Computed values

crystal & symmetry & system & method & density of states within about 0.4 eV of the Fermi level [states/eV per atom] \\
\hline
Cu3Au-type NbIr₃ & - & substitutional cadmium on the iridium site (Cd_Ir), substituted fraction x = 1/24 & r²SCAN+SOC & 0.425 \\
tetragonal NiCu₆Zn & P4/mmm & substitutional silver on the copper site (Ag_Cu) (site 1 of 2), substituted fraction x = 1/24 & HSE & 0.262 \\
hexagonal Zr₃TiWSi₃ & P6̄c2 & substitutional scandium on the zirconium site (Sc_Zr), substituted fraction x = 1/12 & r²SCAN+SOC & 0.518 \\
hexagonal Au₅Ag & P6̄m2 & substitutional gallium on the gold site (Ga_Au) (site 3 of 3), 20% Ga substitution & HSE & 0.231 \\
Au2SiSb5Se6 & P1 & middle pair & BEEF-vdW & 0.323 \\
hexagonal ordered Hf₁.₅Zr₀.₅NbN₃ & P6̄m2 & - & r²SCAN & 0.327 \\
monoclinic TiSn₂TaSe₅S₃ & Pm & - & LDA & 0.295 \\
monoclinic Au₅Ag₄In₆ & Cm & substitutional zinc on the indium site (Zn_In) (site 1 of 6), substituted fraction x = 1/18 & HSE & 0.313 \\
In3AlN3As & Pm & neutral In vacancy (site 3 of 3), 32-atom cell & OFR2 & 0.205 \\
YTi2Al4 & I4/mmm & neutral N interstitial, 28-atom cell & MGGAC & 0.672 \\
tetragonal Pt₉Zn₂In & P4/mmm & - & WC & 0.766 \\
tetragonal Ca₂AuNi₃Ge₄ & P4̄m2 & - & N12 & 0.520 \\
trigonal WTiSi₃C₅ & P3m1 & neutral vacant carbon site (Va_C) (next to 3 Si and 1 W), 40-atom simulation cell & r²SCAN+SOC & 0.257 \\
In4BiTe3 & I4/mmm & neutral In vacancy (next to 1 Bi and 5 Te), 32-atom cell & AM05 & 0.356 \\
monoclinic Ga₃AlN₃As & Pm & neutral arsenic self-interstitial (Asᵢ), 32-atom simulation cell & HSE & 0.091 \\
tetragonal Zr₄FeCo & I422 & neutral vacant iron site (Va_Fe), 24-atom simulation cell & GGA-PBEsol & 1.206 \\